DFT results

Formula	Symmetry	System	Theory	Remark	Result
rubidium cadmium fluoride (Rb2CdF4)	I4/mmm, tetragonal	-	SevenNet-0 (machine-learned potential)	-	frequency of the lowest Γ-point optical mode (negative values denote imaginary frequencies) 47.81 cm-1
Al4AsGaSb4	R3m, rhombohedral	-3% equibiaxial strain in (0001)	HISS	-	calculated smallest direct gap 0.904 eV; strain energy 22.50 meV/atom; average in-plane stress (tensile positive) -4.529 GPa
InAlSe2	Cc	-	DFT (PBEsol)	doubtful: it relaxed to a cell whose proportions differ from the given one's by over 8%	bulk elastic modulus 27 GPa
Cd5S2Se2Te	R3m, rhombohedral	-	HSE06 hybrid DFT	-	average electron effective mass 0.13 m_e
ZrIr2Pt intermetallic	P4/mmm, tetragonal	-	r²SCAN+rVV10	-	atomic volume 15.5 Å^3/atom
BaPd2P2	P4/mmm	on the lattice of CaPd2P2	LAK	-	mean density of states in a window of roughly ±0.2 eV centred on E_F 0.317 states/eV per atom
rhodium gallium boride (Rh2GaB2)	I4/mmm, tetragonal	-	DFT (PBEsol)	-	frequency of the lowest Γ-point optical mode (negative values denote imaginary frequencies) 170.4 cm-1
tantalum tungsten nitride (Ta2WN3)	Amm2, orthorhombic	-	r2SCAN meta-GGA	-	atomic volume 10.6 Å^3/atom